DFT results

[Stillinger-Weber (force field)] MoSeS, two-dimensional crystal (remark: doubtful: the cell and its end members may not have kept one structure): enthalpy of mixing from the two-dimensional end members MoS2 and MoSe2 of the same structure type = 13.54 meV/atom